Calculated properties

* CaCoSiN (P4/nmm): r2SCAN meta-GGA bulk modulus 129 GPa
* ScGeTe₄ (Cmc2₁): r²SCAN+rVV10 bulk modulus 26 GPa
* SrCuCdF₇ (P2₁/c): r²SCAN+U bulk modulus 63 GPa
* CoPt8 (I4/mmm): r2SCAN meta-GGA bulk modulus 260 GPa
* skutterudite Ge₃Ir₂Se₃: r²SCAN+rVV10 bulk modulus 125 GPa
* Sc₃S₂ (R3̄m): r²SCAN+rVV10 bulk modulus 90 GPa
* ScIr2B2 (I4/mmm): r2SCAN meta-GGA bulk modulus 227 GPa
* AgInSiSe₄ (I4̄): r²SCAN+rVV10 bulk modulus 38 GPa
* Si₂BAs (I4̄2d): r²SCAN+rVV10 bulk modulus 115 GPa
* Mg₂GeS₄ (Pnma): r²SCAN+rVV10 bulk modulus 60 GPa
* Ni₃Te₂ (P2₁/m): r²SCAN+rVV10 bulk modulus 88 GPa
* Y10Sn3Sb3 (P-62m): r2SCAN meta-GGA bulk modulus 68 GPa
* Ni7Cu2 (P-31m): r2SCAN meta-GGA bulk modulus 205 GPa
* BABF (BaAl(BO₃)F₂) (P6̄2c): r2SCAN meta-GGA bulk modulus 79 GPa
* BiIn₄Se₃ (I4/mmm): r²SCAN+rVV10 bulk modulus 58 GPa
* Na₃NiO₃ (P1̄): r²SCAN+U bulk modulus 56 GPa
* praseodymium titanate (Pr₂Ti₂O₇) (P2₁): r2SCAN meta-GGA bulk modulus 155 GPa
* thulium sesquisulfide (Tm₂S₃) (Pnma): r²SCAN+rVV10 bulk modulus 93 GPa
* InGaN₂ (Pna2₁): r2SCAN meta-GGA bulk modulus 166 GPa
* Mn3Sn2 (Pnma): r2SCAN meta-GGA bulk modulus 70 GPa
* chalcopyrite BeSnP₂: r2SCAN meta-GGA bulk modulus 79 GPa
* Ag₂NiO₂ (C2/m): r2SCAN meta-GGA bulk modulus 144 GPa
* Sn₂TeS (P2₁/m): r²SCAN+rVV10 bulk modulus 29 GPa
* ZrVO₄ (C2/c): r2SCAN meta-GGA bulk modulus 233 GPa